Calculated properties

[r2SCAN shifted to the HSE06 gap] Ce2PoO6 in No. 164: n(E ⊥ c) at 589 nm = 2.66, refractive index at 589 nm for light polarized along c = 2.78
[DFT-r2SCAN] La2Ir4AuSb3 in P-4m2: mean atomic volume = 21 Å³/atom